Task: estimate the PBE result for HgCdSe₂ [P4̄m2] (-0.5% isotropic strain within the (001) plane).
Answer: strain normal to the (001) plane 0.721 %

Q: What does PBEsol give for ZrHf₃O₈ [P4̄2m] (+1% isotropic strain within the (001) plane)?
A: The strain normal to the (001) plane is -0.403 %.

Task: estimate the r2SCAN result for YScV2Si4S4 [I4mm] (+1.6% biaxial strain in the (001) plane).
Answer: strain normal to the (001) plane -1.008 %

Q: What does PBEsol give for NbTiN₂ [P4/mmm] (-1.6% isotropic strain within the (001) plane)?
A: The strain normal to the (001) plane is 0.781 %.

Task: estimate the LDA result for Sn3PbSe2Te2 [I4/mmm] (-1.5% biaxial strain in the (001) plane).
Answer: strain normal to the (001) plane 0.125 %

Q: What does PBEsol give for Al₃In₂Sc₂N₇ [Cm] (-2.25% isotropic strain within the (001) plane)?
A: The strain normal to the (001) plane is 1.568 %.

Q: What does PBE give for CuAu-type GaInP₂ (+1.5% isotropic strain within the (001) plane)?
A: The strain normal to the (001) plane is -1.406 %.

Task: estimate the PBE result for Ba₂FeNbO₆ (barium iron niobate) [P4/mmm] (-3% isotropic strain within the (001) plane).
Answer: strain normal to the (001) plane 3.733 %

Q: What does PBEsol give for CuLi₂NaO₂ [I4mm] (+3% isotropic strain within the (001) plane)?
A: The strain normal to the (001) plane is -2.221 %.

Q: What does PBE give for Ba2FeTaO6 [P4/mmm] (+1.5% biaxial strain in the (001) plane) (remark: not the ground state)?
A: The strain normal to the (001) plane is -1.500 %.

Task: estimate the PBE result for Cd2ZnTe3 [I-4m2] (-3% biaxial strain in the (001) plane).
Answer: strain normal to the (001) plane 3.548 %

Task: estimate the PBE result for MoGeSi [I4mm] (+2% isotropic strain within the (001) plane).
Answer: strain normal to the (001) plane -0.763 %

Q: What does PBEsol give for CdPbCs₂Cl₆ [P4/mmm] (+1% isotropic strain within the (001) plane)?
A: The strain normal to the (001) plane is -0.402 %.

Task: estimate the r2SCAN result for famatinite-type Cu₃AsSe₄ (+1% isotropic strain within the (001) plane).
Answer: strain normal to the (001) plane -1.271 %

Task: estimate the PBE result for LaNbO4 [I41/a] (+1.5% biaxial strain in the (001) plane).
Answer: strain normal to the (001) plane -1.295 %

Q: What does PBE give for RuCo4Si10 [I4/mmm] (+2% biaxial strain in the (001) plane)?
A: The strain normal to the (001) plane is -2.655 %.

Task: estimate the PBEsol result for WTaC₂ [P4/mmm] (-0.75% isotropic strain within the (001) plane).
Answer: strain normal to the (001) plane 0.226 %

Task: estimate the PBE result for MoWGeSi₃ [P4mm] (+1.2% isotropic strain within the (001) plane).
Answer: strain normal to the (001) plane -0.456 %

Task: estimate the PBEsol result for Cu₄Ag₂Ni [I4mm] (-4.5% isotropic strain within the (001) plane) (remark: doubtful).
Answer: strain normal to the (001) plane 8.581 %

Q: What does PBE give for Ni₂FeBe [P4/mmm] (+1.5% isotropic strain within the (001) plane)?
A: The strain normal to the (001) plane is -1.665 %.

Task: estimate the PBEsol result for β-beryllium oxide (+2% isotropic strain within the (001) plane).
Answer: strain normal to the (001) plane -0.906 %

Task: estimate the r2SCAN result for D022 vanadium trialuminide [I4/mmm] (+1.2% isotropic strain within the (001) plane).
Answer: strain normal to the (001) plane -0.447 %

Q: What does r2SCAN give for Sn₂Cu₂Th [P4/nmm] (-2% isotropic strain within the (001) plane)?
A: The strain normal to the (001) plane is 2.232 %.

Task: estimate the r2SCAN result for Nb5Ge3 [I4/mcm] (-1% biaxial strain in the (001) plane).
Answer: strain normal to the (001) plane 0.818 %